DFT results

With PET-OMat-S (machine-learned potential), we obtain for YZnFeO4 (space group R3m) (remark: without LO-TO splitting) a highest Γ-point phonon frequency of 627 cm-1.
With revPBE, we obtain for Hf2Zr3N5 (space group R-3m) a N(E) within ~0.2 eV of EF of 0.341 states/eV per atom.